Simulation summary

Ni2PdTe4 in Fd-3m | r2SCAN | EFG asymmetry parameter η at the Te site: 0.00